Calculated properties

We ran DFT (LDA) on an Ag-for-Si substitution in eulytine (Bi4Si3O12) (1 in 6) and found that its net magnetic moment of the simulation cell (spin only) is 0.993 Bohr magnetons and its largest local spin magnetic moment μ_spin is 0.065 Bohr magnetons.

We ran r²SCAN+D3(BJ)-ATM on a neutral In vacancy defect (site 5 of 7) in In7AlP4As4 (No. 6) (32-atom cell, from the pure elements) (remark: doubtful: a missing or small moment may come from starting with too little spin, or none) and found that its formation energy E_f is 4.1 eV.

We ran WC on Zn substituting for Ga (site 2 of 3) in InGa6P7 (P1) (1 in 12) (remark: doubtful: it includes the strain energy of another functional's geometry) and found that its energy of substitution is 0.8 eV.

When Co2Cu5 (No. 71) is calculated with DFT-r2SCAN, the unit-cell parameter a is 2.479 Å, the lattice parameter b is 3.624 Å, the lattice constant c is 17.80 Å, the density is 9.045 g cm⁻³, the average nearest-neighbour interatomic distance is 2.479 Å and the shortest interatomic distance d_min is 2.479 Å.

We ran DFT-PBEsol on a neutral Yb vacancy defect in YbHg (No. 221) (32-atom cell) (remark: doubtful: the average over energy may be far from the value at the Fermi level itself, and can even change the other way) and found that its electronic density of states near the Fermi level (within about 0.4 eV) is 5.342 states/eV per atom.

We ran HISS on the (010) surface of Sb4Se3Te3 (Immm) (6.0 Å film) and found that its workfunction is 4.0 eV.

We ran PET-OMAD-S (machine-learned potential) on a neutral Pd vacancy defect in Cs2PdAuO4 (No. 38) (32-atom cell, from the pure elements) and found that its formation energy E_f is 3.6 eV.

When a Sb-for-S substitution (4-fold site) in TiVS3 (No. 11) (1 in 18) is calculated with DFT-PBEsol (remark: doubtful: it relaxed to a cell whose proportions differ from the given one's by over 8%), the electronic density of states near the Fermi level (within about 0.4 eV) is 0.605 states/eV per atom.

When SrFe2Se4 (No. 87) is calculated with DFT-PBEsol, the calculated Eg is 0.0 eV.

When a LaScP(100) slab (No. 139) (4.2 Å film) is calculated with HISS+SOC (remark: doubtful: it includes the strain energy of another functional's geometry), the γ_surf is 1.0 J/m2.

We ran DFT-r2SCAN on the (11-20) surface of TlO3Cl (R3m) (11.9 Å film) and found that its electron affinity is 2.3 eV.

We ran DFT-HSE06 on a ZrPdIn2(001) slab (No. 63) (10.4 Å film) and found that its workfunction is 4.1 eV.

When AuAgCuIn (No. 156) is calculated with DFT-PBEsol, the elastic constant C33 is 177.2 GPa, the elastic constant C44 is 37.42 GPa, the Hill-averaged Poisson ratio is 0.387, the longitudinal wave speed cL in a polycrystal is 3.525 km/s, the polycrystalline transverse sound velocity is 1.512 km/s and the elastic Debye temperature θD is 198.1 K.

When an orthorhombic TlO4Cl(001) slab (No. 62) (7.5 Å film) is calculated with DFT-HSE06, the average nearest-neighbour interatomic distance is 1.691 Å, the z_max − z_min of the slab's atomic positions is 6.543 Å and the shortest interatomic distance d_min is 1.424 Å.

When cubic SrTiO3 is calculated with evGW0@PBEsol, the calculated max. energy gap near EF is 4.047 eV and the calculated energy gap between occupied and unoccupied states is 4.047 eV. As measured, it has a band gap of 3.18 eV (cubic perovskite).

We ran DFT-r2SCAN on an Al-for-W substitution in WO3 (No. 113) (1 in 8) and found that its net magnetic moment of the simulation cell (spin only) is 3 Bohr magnetons and its largest local spin magnetic moment μ_spin is 1.148 Bohr magnetons.

When Hf9TaNb2O3 (No. 164) is calculated with LAK, the electronic density of states near the Fermi level (within about 0.4 eV) is 0.490 states/eV per atom.

We ran DFT-r2SCAN on PtCo2RuAl4 (No. 139) and found that its V/N is 13 A^3/atom.

When the (100) surface of In3AsSSe2 (Pmn21) (4.1 Å film) is calculated with DFT-HSE06, the calculated Eg is 2.8 eV.

When a neutral Mo-on-W antisite (next to 5 Se and 1 Te) in W2Mo2Se5Te3 (Pm) (24-atom cell) is calculated with DD-RSH-CAM, the calculated max. energy gap near EF is 1.298 eV and the calculated energy gap between occupied and unoccupied states is 1.298 eV.

When a neutral O interstitial in SrAl2S4 (No. 66) (28-atom cell, from the pure elements) is calculated with SevenNet-0 (machine-learned potential), the formation energy E_f is -0.9 eV.

We ran DFT-HSE06 on TaO2F (No. 74) and found that its unit-cell parameter a is 5.613 Å, its lattice parameter b is 7.652 Å, its lattice constant c is 5.643 Å, its density is 6.357 g cm⁻³, its average nearest-neighbour interatomic distance is 1.946 Å and its mean bond length at the Ta site for 6-fold coordination is 1.969 Å.

When a (010)-oriented surface of lapieite (CuNiSbS3) (11.1 Å film) is calculated with DFT (LDA) (remark: doubtful: the gap is so narrow that the bands may be crossed or inverted), the calculated min. direct gap is 0.216 eV.

When a SrLaCo(001) slab (No. 63) (5.9 Å film) is calculated with DFT-r2SCAN, the average nearest-neighbour interatomic distance is 2.665 Å, the z_max − z_min of the slab's atomic positions is 7.057 Å and the shortest interatomic distance d_min is 2.292 Å.

We ran DFT-PBEsol on As substituting for Ge in MnGaGe (P4/nmm) (1 in 8) and found that its energy of substitution is 0.1 eV.

We ran r²SCAN+SOC on an AuSn5Sb4(100) slab (No. 139) (6.4 Å film) and found that its workfunction is 4.5 eV.

We ran DFT-HSE06 on a FrSnTe3(001) slab (No. 2) (7.1 Å film) and found that its calculated Eg is 0.7 eV.

We ran DFT-PBEsol on Zn2SnGeN4 (Pc) and found that its calculated Eg is 0.9 eV.

We ran DFT-HSE06 on MgZn3C4N8 (No. 5) and found that its mixing enthalpy with respect to I-42d ZnCN2 and I-42d MgCN2 is 0.508 meV per atom.

We ran r²SCAN+rVV10 on a VNi3(100) slab (No. 59) (8.1 Å film) and found that its electronic density of states near the Fermi level (within about 0.2 eV) is 0.836 states/eV per atom.

When a Mg2Zn3S5(100) slab (No. 44) (5.8 Å film) is calculated with rMS-RPBEl, the electron affinity is 2.8 eV.

We ran r²SCAN+rVV10 on MgGaAs (No. 5) and found that its V/N is 22 A^3/atom.